First-principles data

(010)-oriented Y3CeS6 surface (P2_1/m), 3.9 Å thin film by HSE -> largest spin moment on one atom 0.987 μB
FeTlBr3 (Pnma) by r²SCAN -> largest spin moment on one atom 3.590 μB